Calculated properties

1. AgB3O5 (Pna21): r²SCAN magnetic moment per atom 0.00 Bohr magnetons per atom
2. LiBiO2(OH)2 (P1): r2SCAN+D4 magnetic moment per atom 0.00 Bohr magnetons per atom
3. Ca3Sc7Pt9 (R3m): r²SCAN magnetic moment per atom 0.00 Bohr magnetons per atom
4. ErScNi (Pmc2_1): r²SCAN (remark: 4f moments left out) magnetic moment per atom 0.00 Bohr magnetons per atom
5. Ag2Pt3TiSe6 (P-3m1): r2SCAN+rVV10 magnetic moment per atom 0.00 Bohr magnetons per atom
6. Cu2Ni2Te5Se (Pmmn): r²SCAN magnetic moment per atom 0.00 Bohr magnetons per atom
7. CsSc2S3 (P-3m1): r²SCAN magnetic moment per atom 0.00 Bohr magnetons per atom
8. SrRh4Si3 (P4/mmm): r²SCAN magnetic moment per atom 0.00 Bohr magnetons per atom
9. MnZn7In15Sn8BiSb32 (P1): r2SCAN+rVV10 (remark: the magnetic order is undecided) magnetic moment per atom 0.00 Bohr magnetons per atom
10. Mg9Zn2As4Te5 (I-4m2): r2SCAN+rVV10 magnetic moment per atom 0.00 Bohr magnetons per atom
11. Li4(C2)(CN2) (P4/mmm): r²SCAN magnetic moment per atom 0.00 Bohr magnetons per atom
12. ZnV2O4 (I4_1/a): r2SCAN+U magnetic moment per atom 0.00 Bohr magnetons per atom
13. Ag2HfCl6 (P-31m): r2SCAN+rVV10 magnetic moment per atom 0.00 Bohr magnetons per atom
14. AgPS (Pnma): r²SCAN magnetic moment per atom 0.00 Bohr magnetons per atom
15. Li2MgHf2N4 (R-3m): r2SCANh magnetic moment per atom 0.00 Bohr magnetons per atom
16. Pd5Cd (C2/m): r²SCAN (remark: the magnetic order is undecided) magnetic moment per atom 0.11 Bohr magnetons per atom